Simulation summary

According to DFT (r2SCAN), Ge5PbSn6 (P3m1) has a density of 5.824 g/cm³, a mean distance to the nearest neighbour of 2.666 Å, a lattice constant a of 4.393 Å, a lattice constant c of 21.89 Å and a mean distance from the Pb site to its 4 nearest neighbours of 2.851 Å. According to DFT (PBEsol), Al4MnRh2 (R-3m) has a density of 6.027 g/cm³, a mean distance to the nearest neighbour of 2.502 Å, a lattice constant a of 4.195 Å, a lattice constant c of 19.99 Å and a mean distance from the Rh site to its 11 nearest neighbours of 2.643 Å. According to DFT (PBEsol), CaCo4Mg (F-43m) has a density of 5.990 g/cm³, a mean distance to the nearest neighbour of 2.582 Å, a lattice constant a of 6.930 Å and a mean distance from the Co site to its 6 nearest neighbours of 2.450 Å. At the DFT (r2SCAN) level, CdPt3Sb4Sr2 (P-4m2) shows a density of 9.289 g/cm³, a mean distance to the nearest neighbour of 2.864 Å, a lattice constant a of 4.683 Å, a lattice constant c of 11.08 Å and a mean distance from the Cd site to its 4 nearest neighbours of 2.822 Å.